* ZnSnGe2O6 (No. 146): r2SCAN+rVV10 energy of formation -1.72 eV per atom
* PtGe4 (No. 152): LDA (remark: doubtful: it includes the strain energy of another functional's geometry) energy of formation -0.15 eV per atom